DFT results

Crystal; Symmetry; System; Method; Remark; Result
distorted cubic TaN(100) without adsorbates; -; "N atom (in C3H10NSi; bonded to H and Si, and to Ta of the surface) of reacted SiMe3(NHSiMe3) (split into C3H10NSi (on Ta) and C3H9Si (on Ta)), adsorbed at an areal density of 0.65/nm²"; r²SCAN+rVV10; "the thin slab distorts; the surface is metastable, as it has a lower form; other products may be lower"; "r(N-H) 1.02 angstrom; r(N-Si) 1.72 angstrom; length of the N-Ta bond to the substrate 2.02 angstrom; z − z(top heavy atom of the adsorbate-free surface) 1.6 angstrom"
H diffusion into the Al-terminated θ-CuAl2(001) surface; -; the most weakly bound atom of an adsorbed layer of 9.6 H atoms/nm² (7 per cell), with the others left on the surface, from its most stable site on the surface to that up to 2.15 Å deep, no tunneling; rev-vdW-DF2 + harmonic transition-state theory; "not checked against measurements; the saddle leads to a state with another adatom moved"; "log10 of the rate coefficient in 1/s at 200 °C 6.2; log10 of the rate coefficient in 1/s at 300 °C 7.4; log10 of the rate coefficient in 1/s at 400 °C 8.2"
InGaZnO4; P2/m; F on O's site next to N on O's site, Ga and Zn ordered in rows, charge +1, spin 1/2, on the O site with 2 Ga and 2 Zn at a mean 2.03 Å and the O site with 3 In and 1 Zn at a mean 2.12 Å, about Cs symmetry, nucleus: In with 5 O at 2.10 to 2.20 Å and 1 F at 2.30 Å, 3.3 Å from the atom with the most spin; DD-PBE0 on HSE06 geometries; -; "e²Qq/h of ¹¹⁵In 183 MHz; net unpaired spin inside the atomic Voronoi polyhedron -0.001 electrons"
a-In–Ga–Zn–O with cation ratio In:Ga:Zn = 5:1:3; -; O atom (bonded to 2 In, 1 Ga and 1 Zn at 2.03 to 2.18 Å), no defects, quench #3; r²SCAN; "such values missed their lab check; a learned potential made the glass"; "oxygen-17 quadrupolar coupling C_Q -2.43 MHz; asymmetry parameter of the nuclear quadrupole interaction 0.39"
O-site N in amorphous Ga-Zn mixed oxide ([Ga]:[Zn] = 5:1); -; O site, pre-defect bonds to Ga of 1.86/1.89/1.98 Å, EF = EC, vs. ½N2 and ½O2; HSE06; "a learned potential made the glass; not checked against measurements, and a related check on crystals missed; a single hole may be bound too weakly; one site in one model; may include the glass's own relaxation"; formation energy at charge 0 4.45 eV
the gas-phase dissociation MgMeCl⁻ → MgCl + CH3⁻; -; -; ωB97M-V//ωB97X-D3(BJ); not checked against measurements; energy of dissociation at 0 K 3.16 eV
bare Co(0001) substrate; -; ordered monolayer of the thiol C8H18S (R-SH → RS* + ½ H2, R = octyl), grafting density 4.76 molecules/nm², 1 per simulation cell; optB88-vdW on rev-vdW-DF2 geometries; "not checked against measurements; noisy by about 0.05 eV"; WF of the uncoated surface 5.24 eV
W(110) with adsorbed BH3; -; -; r²SCAN+rVV10//rev-vdW-DF2; the same calculation in rev-vdW-DF2 missed its lab check; Ead (negative = bound) -3.47 eV
partially I-substituted Si(100)-(2×1):H (one H per dimer atom, 5.1 H nm⁻² exchanged for I); -; in-plane supercell area: 1.18 nm2; r²SCAN+rVV10; from a provisional projection; "avg. ICOHP (Si–Si back bonds, intact), before modification, surface Si binding 1 added I -5.35 eV; mean ICOHP of the intact Si–Si back bonds after modification, for surface Si bonded to 1 added I -5.26 eV"
lanthanum iridium germanide LaIrGe; I41md; r²SCAN geometry; GGA-PBEsol; -; "a-axis ρ₀λ figure of merit in the constant-mean-free-path approximation 30.9 ×10⁻¹⁶ Ω m²; ρ₀λ product along c (constant mean free path approximation) 42.7 ×10⁻¹⁶ Ω m²; resistivity × mean free path (constant MFP, based on direction-averaged conductivity) 34.1 ×10⁻¹⁶ Ω m²"
a-Si3N4 with 4.3 NH2/nm² and 4.3 NH/nm²; -; "reaction [C4H10N]H* + HfCp(NMe2)3 → [C4H10N]Hf(C5H5)(NMe2)2* + HNMe2 (HfCp(NMe2)3 = (cyclopentadienyl)tris(dimethylamido)hafnium) at a full inhibitor layer of butylamine (bound by BuNH2 → C4H11N*; 1.7 per nm²), less one molecule per cell,, 1.16 nm² periodic slab model"; r²SCAN+rVV10; "one patch of a glass that a learned potential made; the slab has a lower form"; "q_Bader of the reacting H atom at the transition state 0.49 e; q_Bader of the reacting Hf atom at the transition state 2.33 e"
ferroelectric orthorhombic (Pca2_1) Hf0.5Zr0.5O2 with 1.56% uncompensated oxygen vacancies (per O site); -; (001) epitaxial film, +2% biaxial strain, alloy modeled by one Hf16Zr16O63 SQS; r²SCAN+rVV10; -; "mean atomic charge of Hf from Bader analysis 2.73 e; mean atomic charge of Zr from Bader analysis 2.62 e; mean atomic charge of O from Bader analysis -1.36 e"